InLuO3 [R32, No. 155], on the lattice of GaLuO3 / DFT-PBE / mean nearest-neighbour distance 2.087 Å / In-site bond length averaged over the 6 nearest neighbours 2.145 Å
CaTiO3 [P4mm, No. 99], on the lattice of SrTiO3 / DFT-r2SCAN / mean nearest-neighbour distance 2.000 Å / Ca-site bond length averaged over the 12 nearest neighbours 2.786 Å
TeSe3 [P4/mmm, No. 123], +1.6% uniaxial strain along [001], other dimensions held / DFT-r2SCAN / mean nearest-neighbour distance 2.893 Å / smallest first-neighbour distance of selenium 2.893 Å / maximum distance from Se to its first-shell neighbors 3.018 Å
WMo2N3 [C2/m], +6.75% shear strain between [001] and [010] / DFT-PBE / mean nearest-neighbour distance 2.131 Å / smallest first-neighbour distance of tungsten 2.126 Å / maximum distance from W to its first-shell neighbors 2.232 Å
AuAg3 [Pm-3m, No. 221], on the lattice of AuZn3 / DFT-PBEsol / mean nearest-neighbour distance 2.744 Å / Ag-site bond length averaged over the 12 nearest neighbours 2.744 Å
15R-ZnS, +1.12% shear strain between [1-100] and [0001] / DFT-PBEsol / mean nearest-neighbour distance 2.319 Å / smallest first-neighbour distance of sulfur 2.317 Å / maximum distance from S to its first-shell neighbors 2.325 Å
Lu2O3 [R-3c], on the lattice of In2O3 / DFT-PBE / mean nearest-neighbour distance 2.164 Å / Lu-site bond length averaged over the 6 nearest neighbours 2.223 Å
InAlAsSb [R3m, No. 160], +4.5% shear strain between [0001] and [11-20] / DFT-PBEsol / mean nearest-neighbour distance 2.605 Å / smallest first-neighbour distance of aluminum 2.562 Å / maximum distance from Al to its first-shell neighbors 2.658 Å
Zr3SiO8 [P2/m, No. 10], on the lattice of Sn3SiO8 / DFT-r2SCAN / mean nearest-neighbour distance 1.932 Å / Zr-site bond length averaged over the 6 nearest neighbours 2.060 Å
NbMo2N3 [P-6m2], +1% biaxial strain in the (10-10) plane, other dimensions held / DFT-r2SCAN / mean nearest-neighbour distance 2.203 Å / smallest first-neighbour distance of niobium 2.231 Å / maximum distance from Nb to its first-shell neighbors 2.239 Å
Fe3TlTe3 [P63/m, No. 176], +2% uniaxial strain along [0001], other dimensions held / DFT-PBEsol / mean nearest-neighbour distance 2.665 Å / smallest first-neighbour distance of thallium 3.410 Å / maximum distance from Tl to its first-shell neighbors 3.491 Å
Cs2TiF6 [P-3m1, No. 164], +2.4% uniaxial strain along [1-100], other dimensions held / DFT-r2SCAN / mean nearest-neighbour distance 2.165 Å / smallest first-neighbour distance of fluorine 1.885 Å / maximum distance from F to its first-shell neighbors 1.887 Å
Sr2ZnBi2 [Ibam, No. 72], +2.4% uniaxial strain along [001], other dimensions held / DFT-r2SCAN / mean nearest-neighbour distance 3.025 Å / smallest first-neighbour distance of bismuth 2.845 Å / maximum distance from Bi to its first-shell neighbors 2.845 Å
GaAs, +4.5% uniaxial strain along [110], other dimensions held / DFT-PBE / mean nearest-neighbour distance 2.505 Å / smallest first-neighbour distance of arsenic 2.505 Å / maximum distance from As to its first-shell neighbors 2.548 Å
CuPt-type Ga2AsSb / DFT-PBE / mean nearest-neighbour distance 2.543 Å / cell length a 4.236 Å / lattice parameter c 20.76 Å / Ga-site bond length averaged over the 4 nearest neighbours 2.595 Å
L12 Pt3Sn, -2.25% biaxial strain in the (110) plane, other dimensions held / DFT-PBEsol / mean nearest-neighbour distance 2.769 Å / smallest first-neighbour distance of tin 2.769 Å / maximum distance from Sn to its first-shell neighbors 2.833 Å
Ti2V2Si3Ge [Pm], +2.4% uniaxial strain along [100], other dimensions held / DFT-r2SCAN / mean nearest-neighbour distance 2.482 Å / smallest first-neighbour distance of titanium 2.538 Å / maximum distance from Ti to its first-shell neighbors 2.834 Å
HfSnS2Se2, sheet, +3% biaxial strain in its plane / DFT-PBEsol / mean nearest-neighbour distance 2.610 Å / z_max − z_min of the atomic positions 3.175 Å / smallest first-neighbour distance of sulfur 2.566 Å / maximum distance from S to its first-shell neighbors 2.607 Å
Lu6ZnInC2 [P4/mmm, No. 123], +0.75% shear strain between [001] and [110] / DFT-PBEsol / mean nearest-neighbour distance 2.543 Å / smallest first-neighbour distance of indium 3.323 Å / maximum distance from In to its first-shell neighbors 3.350 Å
MoReS4, sheet, -1.5% biaxial strain in its plane / DFT (LDA) / mean nearest-neighbour distance 2.363 Å / z_max − z_min of the atomic positions 3.332 Å / smallest first-neighbour distance of rhenium 2.351 Å / maximum distance from Re to its first-shell neighbors 2.375 Å
AuLiGa [F-43m, No. 216], on the lattice of AuZnGa / DFT-PBEsol / mean nearest-neighbour distance 2.606 Å / Li-site bond length averaged over the 4 nearest neighbours 2.606 Å
LiF2H [R-3m, No. 166], +2% biaxial strain in the (0001) plane, other dimensions held / DFT-PBE / mean nearest-neighbour distance 1.381 Å / smallest first-neighbour distance of lithium 2.075 Å / maximum distance from Li to its first-shell neighbors 2.075 Å
YF3 [Pnma, No. 62], +4.5% biaxial strain in the (001) plane, other dimensions held / DFT-PBE / mean nearest-neighbour distance 2.279 Å / smallest first-neighbour distance of yttrium 2.215 Å / maximum distance from Y to its first-shell neighbors 2.503 Å
ZnCl2, atomically thin sheet, on the lattice of NiCl2 / DFT-PBEsol / mean nearest-neighbour distance 2.422 Å / z_max − z_min of the atomic positions 2.809 Å / Zn-site bond length averaged over the 6 nearest neighbours 2.422 Å